DFT results

| crystal | symmetry | method | remark | formation energy [eV per atom] |
|---|---|---|---|---|
| Mg3SnSTeSe2 | Cm | WC | - | -1.02 |
| Ag2CuTaTe4 | P-42m | PET-OMat-S (machine-learned potential) | - | -0.26 |
| Sr3CoC3N3 | P63/m | GAM | doubtful: it includes the strain energy of another functional's geometry | -0.33 |
| ordered Hf0.2Ti0.8C | I4/m | HSE06 | doubtful: it includes the strain energy of another functional's geometry | -0.99 |
| Ru3RhAl4 | I4/mmm | r²SCAN+D3(BJ) | - | -0.87 |
| Ti4CoPd | P4/mmm | HSE06 | doubtful: it includes the strain energy of another functional's geometry | -0.42 |
| ZnHg4Se2Te3 | Cm | optB88-vdW | doubtful: it includes the strain energy of another functional's geometry | -0.24 |
| Sr4Ti4O11 | Pmm2 | r²SCAN+D3(BJ)-ATM | doubtful: it includes the strain energy of another functional's geometry | -3.36 |
| CoRu3Ni4Si4 | Pm | r²SCAN | - | -0.48 |
| W2MoCrN4 | P-62m | r²SCAN | doubtful | -0.37 |
| La6InPb2 | P-62m | r²SCAN+SOC | - | -0.59 |
| Mg3NiO4 | Cmmm | r²SCAN | - | -2.52 |